Simulation summary

crystal & case & method & remark & result \\
\hline
bare Co(0001) & reaction Ru(EtCp)2 → C14H17Ru* + H* (by C-H scission; Ru(EtCp)2 = bis(ethylcyclopentadienyl)ruthenium) at a full inhibitor layer of bis(dimethylamino)dimethylsilane (bound by SiMe2(NMe2)2 → SiC6H17N2* + ½ H2; 0.7 per nm²), 1.47 nm² cell & rev-vdW-DF2//r²SCAN+rVV10 & not checked against measurements; the inhibitors move aside, over an unknown barrier & energy barrier with respect to the adsorbed state 0.30 eV \\
amorphous MoO3 with 4.1 OH per nm² (a model of molybdenum's native oxide), carrying the product of O-H* + Ru(tmm)(CO)3 → O-Ru(CO)3(tmm·H)* & reaction Ru(CO)3(tmm·H)* + H2 → Ru(CO)2(tmm·H)(H2)* + CO, 1.46 nm² cell & r²SCAN+rVV10 & one patch of a glass that a learned potential made & length of the new Ru-H bond in the product 1.79 angstrom \\
amorphous WO3, OH coverage 4.1 nm⁻² (native WOx model) & reaction O-H* + MoO2Cl2 → O-MoO2Cl* + HCl at a full inhibitor layer of butylphosphonic acid (bound by BuPO3H2 + OH* → PC4H10O3* + H2O; 1.4 per nm²), in-plane cell area 1.46 nm², pressure of the gas 10 Pa & transition-state theory on r²SCAN+rVV10 & not checked against measurements; an unconfirmed saddle; one patch of a glass that a learned potential made; with estimated vibrations & log10(net TOF / s⁻¹) at 250 °C, without competing reactions 1.7; log10(net TOF / s⁻¹) at 400 °C, without competing reactions 1.1; log10(net TOF / s⁻¹) at 550 °C, without competing reactions 0.8 \\
bare Cu(111) surface & reaction Hf(MeCp)2Me2 → C14H19Hf* + H* (by C-H scission; Hf(MeCp)2Me2 = dimethylbis(methylcyclopentadienyl)hafnium), supercell area of 1.48 nm² & RPBE//r²SCAN+rVV10 & not checked against measurements & energy change of reaction from isolated reactants to adsorbed products 1.71 eV \\
disordered RuO2 layer on Ru(0001), with 3.8 OH per nm² (a model of ruthenium's native oxide) & reaction C3H9OSi* + H2O → C3H10OSi + OH* at a full inhibitor layer of (dimethylamino)trimethylsilane (bound by SiMe3(NMe2) + H* → SiC3H9* + C2H7N; 2.5 per nm²), 1.57 nm² cell & r²SCAN+rVV10 & this method missed its lab check on layers' densities and losses; a structure isn't fully relaxed; its electronic state is in doubt; one patch of a glass that a learned potential made & energy change of reaction from isolated reactants to adsorbed products 0.10 eV; energy of desorption of the volatile product 0.57 eV \\
aminated monoclinic HfO2(001), with 3.8 bridging NH2 and 3.8 bridging OH per nm² & reaction O-H* + Hf(NMe2)4 → O-Hf(NMe2)3* + HNMe2 (Hf(NMe2)4 = tetrakis(dimethylamido)hafnium), 1.06 nm² cell, gas at 10 Pa & transition-state theory on optB88-vdW//r²SCAN+rVV10 & r2SCAN+rVV10 missed its lab check on sticking probabilities; a lower path may exist; crowded by its periodic images; the slab has a lower form & Arrhenius parameter Ea for the rate constant from the adsorbed state at 250 °C 0.15 eV; log10 of the first-order rate constant for reaction of the adsorbed species, in s⁻¹, at 250 °C 12.6; log10 of the backward rate constant (s⁻¹) at 250 °C 11.1; log10 of the probability of reaction per gas-surface collision at 250 °C -0.1 \\
bare Ir(111) & reaction Hf(NMe2)4 → Hf(NMe2)3* + NMe2* (Hf(NMe2)4 = tetrakis(dimethylamido)hafnium), 1.02 nm² cell & RPBE//r²SCAN+rVV10 & not checked against measurements & energy change of reaction from isolated reactants to adsorbed products 0.19 eV \\
bare W(110) surface & reaction W-[C4H11Si]* + MoCl5 → W-MoCl4* + [C4H11Si]Cl at a full inhibitor layer of butylsilane (bound by SiH3(nBu) → SiC4H11* + ½ H2; 4.7 per nm²), in-plane cell area 1.48 nm², pressure of the gas 10 Pa & transition-state theory on r²SCAN+rVV10 & not checked against measurements; from a constrained structure, not a true saddle; the adsorbed precursor is ionized, so this holds only at about one per cell; the top is only an upper limit; the top may be a constrained point on the way into the layer; with estimated vibrations & Arrhenius parameter Ea for the rate constant from the adsorbed state at 400 °C 0.61 eV; log10 of the attempt frequency for reaction from the adsorbed state in s⁻¹ at 400 °C 11.8; log10 of the first-order rate constant for reaction of the adsorbed species, in s⁻¹, at 400 °C 7.2 \\
a-SiO2 slab with 4.1 surface OH per nm² & reaction O-[C6H15Si]* + HfCl4 → O-HfCl3* + [C6H15Si]Cl at a full inhibitor layer of (tert-butyl)(dimethylamino)dimethylsilane (bound by SiMe2(tBu)(NMe2) + H* → SiC6H15* + C2H7N; 2.1 per nm²), less one molecule per cell,, supercell area of 1.45 nm² & optB88-vdW//r²SCAN+rVV10 & not checked against measurements; one patch of a glass that a learned potential made; the slab has a lower form & transition-state energy referenced to the reactants at infinite separation 0.82 eV; energy barrier with respect to the adsorbed state 2.00 eV; energy change of reaction from isolated reactants to adsorbed products -0.46 eV; overall energy change of reaction from isolated reactants to isolated products 0.32 eV \\
Al2O3 (amorphous, bare surface) & reaction Ru(tmm)(CO)3 → RuC7H6O3* (in which its C bonds to the surface's O; Ru(tmm)(CO)3 = tricarbonyl(trimethylenemethane)ruthenium), supercell area of 1.11 nm² & r²SCAN+rVV10 & one patch of a glass that a learned potential made & Bader charge of the reacting Ru atom at the transition state 0.86 e \\
Si(100) (2×1) reconstructed surface with every dimer atom capped by one H & reaction Si-H* + Hf(OiPr)4 → Si-OiPr* + HfH(OiPr)3 (Hf(OiPr)4 = tetraisopropoxohafnium), supercell area of 2.36 nm² & HSE06-D3(BJ)//r²SCAN+rVV10 & not checked against measurements & energy change of reaction from isolated reactants to adsorbed products -0.64 eV; overall energy change of reaction from isolated reactants to isolated products 0.63 eV; energy of desorption of the volatile product 1.27 eV \\
bare Ru(0001) & reaction HfCp(NMe2)3 → C11H22HfN3* + H* (by C-H scission; HfCp(NMe2)3 = (cyclopentadienyl)tris(dimethylamido)hafnium) at a full inhibitor layer of octylphosphonic acid (bound by OctPO3H2 → PC8H18O3* + ½ H2; 5.7 per nm²), 1.57 nm² cell, gas at 10 Pa & transition-state theory on rev-vdW-DF2//r²SCAN+rVV10 & not checked against measurements; a structure isn't fully relaxed; a surface atom is drawn up, over an unknown barrier; from a constrained structure, not a true saddle; with estimated vibrations & Arrhenius parameter Ea for the rate constant from the adsorbed state at 250 °C 8.85 eV; log10 of the first-order rate constant for reaction of the adsorbed species, in s⁻¹, at 250 °C -76.9; log10 of the probability of reaction per gas-surface collision at 250 °C -93.0 \\
bare TiN(100) & reaction C7H5O2* → C7H5O* + O* at a full inhibitor layer of benzoic acid (bound by PhCOOH → C7H5O2* + ½ H2; 5.6 per nm²), 1.78 nm² cell & transition-state theory on optB88-vdW//r²SCAN+rVV10 & r2SCAN+rVV10 missed its lab check on layers' densities and losses; with estimated vibrations & Arrhenius activation energy in the forward direction at 250 °C 2.61 eV; 250 °C rate constant in the forward direction, as log10(k/s⁻¹) -11.9; log10 of the forward rate per site in s⁻¹ at 250 °C, ignoring the reverse reaction -11.9 \\
amorphous Si3N4 with 4.3 NH2 and 4.3 NH per 100 Å² of surface & reaction N-H* + Ir(MeCp)(chd) → N-Ir(chd)* + MeCpH (Ir(MeCp)(chd) = (1,3-cyclohexadiene)(methylcyclopentadienyl)iridium), in-plane cell area 1.16 nm², pressure of the gas 10 Pa & transition-state theory on optB88-vdW//r²SCAN+rVV10 & r2SCAN+rVV10 missed its lab check on sticking probabilities; a higher saddle may lie on the way; includes a surface proton's move; its edge-sharing tetrahedra may be unusually reactive; one patch of a glass that a learned potential made; the slab has a lower form & log10(net TOF / s⁻¹) at 150 °C, without competing reactions -10.1; log10(net TOF / s⁻¹) at 250 °C, without competing reactions -8.6; log10(net TOF / s⁻¹) at 350 °C, without competing reactions -7.6; log10(net TOF / s⁻¹) at 450 °C, without competing reactions -6.8 \\
Si0.5Ge0.5(100)-(2×1):H (1 H per dimer atom) & reaction MoCl5 → MoCl4* + Cl* (opening one of the surface's Si-Ge bonds), supercell area of 1.22 nm² & rev-vdW-DF2//r²SCAN+rVV10 & r2SCAN+rVV10 missed its lab check on barriers; a higher saddle may lie on the way; its electronic state is in doubt; one random arrangement of the alloy; other bonds change too & energy barrier with respect to the adsorbed state 1.00 eV; transition-state energy referenced to the reactants at infinite separation 0.20 eV \\
hydroxylated rutile SnO2(110), with 4.7 terminal OH and 4.7 bridging OH per nm² & reaction O-H* + MoO2Cl2 → O-MoO2Cl* + HCl at a full inhibitor layer of (dimethylamino)trimethylsilane (bound by SiMe3(NMe2) + H* → SiC3H9* + C2H7N; 2.3 per nm²), 1.29 nm² cell, gas at 10 Pa & transition-state theory on HSE06-D3(BJ)//r²SCAN+rVV10 & not checked against measurements; from a constrained structure, not a true saddle; sensitive to the slab's thickness; the products lie above the transition state; with estimated vibrations & Arrhenius parameter Ea for the rate constant from the adsorbed state at 400 °C 0.58 eV; log10 of the first-order rate constant for reaction of the adsorbed species, in s⁻¹, at 400 °C 8.2; log10 of the probability of reaction per gas-surface collision at 400 °C -7.3 \\
clean c-TaN(100), distorted & reaction MoO2Cl2 → MoO2Cl* + Cl* at a full inhibitor layer of bis(dimethylamino)dimethylsilane (bound by SiMe2(NMe2)2 → SiC4H12N* + C2H6N*; 1.3 per nm²), less one molecule per cell,, supercell area of 1.54 nm² & r²SCAN+rVV10 & the ideal slab's distortion is peculiar to this cell & Mo–Cl distance between the reacting atoms in the transition state 3.80 angstrom; Mo–N distance between the reacting atoms in the transition state 2.00 angstrom; Cl–Ta distance between the reacting atoms in the transition state 2.56 angstrom \\
OH-terminated wurtzite ZnO(0001) with a bridging hydroxyl density of 5.6 nm⁻² & reaction Ru(tmm)(CO)3 → RuC7H6O3* (in which the surface's O-H bond parts; Ru(tmm)(CO)3 = tricarbonyl(trimethylenemethane)ruthenium) at a full inhibitor layer of (dimethylamino)trimethylsilane (bound by SiMe3(NMe2) + H* → SiC3H9* + C2H7N; 2.8 per nm²), less one molecule per cell,, supercell area of 1.44 nm² & r²SCAN+rVV10 & not checked against measurements; the polar slab has an unscreened field & transition-state energy referenced to the reactants at infinite separation -0.11 eV; energy barrier with respect to the adsorbed state 0.75 eV \\
bare Mo(110) surface & reaction [C4H9S]* + Al(iBu)3 → iBu* + [C4H9S]Al(iBu)2 (Al(iBu)3 = triisobutylaluminium) at a full inhibitor layer of butanethiol (bound by BuSH → C4H9S* + ½ H2; 5.9 per nm²), supercell area of 1.54 nm² & optB88-vdW//r²SCAN+rVV10 & not checked against measurements; an inhibitor lifts off the surface, over an unknown barrier; from a constrained structure, not a true saddle & transition-state energy referenced to the reactants at infinite separation 5.26 eV; energy barrier with respect to the adsorbed state 6.21 eV \\
pristine C54-TiSi2(001) & reaction Hf(NMe2)4 → C8H23HfN4* + H* (by C-H scission; Hf(NMe2)4 = tetrakis(dimethylamido)hafnium) at a full inhibitor layer of ethanol (bound by EtOH → C2H5O* + H*; 5.1 per nm²), less one molecule per cell,, in-plane cell area 1.57 nm², pressure of the gas 10 Pa & transition-state theory on r²SCAN+rVV10 & not checked against measurements; a lower path may exist; the inhibitors move aside, over an unknown barrier; the slab has a lower form; with estimated vibrations & Arrhenius parameter Ea for the rate constant from the adsorbed state at 250 °C 1.58 eV; log10 of the attempt frequency for reaction from the adsorbed state in s⁻¹ at 250 °C 8.0; log10 of the first-order rate constant for reaction of the adsorbed species, in s⁻¹, at 250 °C -7.2; log10 of the probability of reaction per gas-surface collision at 250 °C -20.3 \\
wurtzite-type CoO(0001) surface with a bridging OH coverage of 5.7 nm⁻² (model of the native oxide of Co) & reaction [C2H5O]* + Hf(NMe2)4 → NMe2* + [C2H5O]Hf(NMe2)3 (Hf(NMe2)4 = tetrakis(dimethylamido)hafnium) at a full inhibitor layer of ethanol (bound by EtOH + OH* → C2H5O* + H2O; 5.7 per nm²), less one molecule per cell,, supercell area of 1.40 nm² & r²SCAN+rVV10 & not checked against measurements; other bonds change too & overall energy change of reaction from isolated reactants to isolated products 0.15 eV \\